{"compound": "Ru", "space_group": "P63/mmc", "system": "Cl-O pair (Cl off-centre on a vacant Ru site and interstitial O), 96-site supercell, 2.18 Å apart, sharing no host neighbours, Cl beside 3 Ru, O beside 3 Ru", "method": "DFT-r2SCAN", "V_rel(pair) − ΣV_rel(isolated defects) [Å3]": -2.1, "largest shift in position of any host atom [Å]": 0.16, "q_Bader(Cl) [e]": -0.38, "nearest Cl–Ru separation [Å]": 2.20, "off-center displacement of Cl [Å]": 0.81, "q_Bader(O) [e]": -0.89}